Computed values

IrMn<sub>3</sub>Ti<sub>2</sub>Hf<sub>2</sub> (Pmmm), +1.6% equibiaxial strain in (100) | MACE-MPA-0 (machine-learned potential) | volume per atom: 15.4 Å³ per atom